First-principles data

When Rb3Al2GaBi3H3 (R3) (+2% uniaxial strain along [1-100]) is calculated with SevenNet-0+D3(BJ) (machine-learned potential), the elastic strain energy is 0.798 meV/atom and the stress along the uniaxial loading direction (positive for tension) is 0.464 GPa.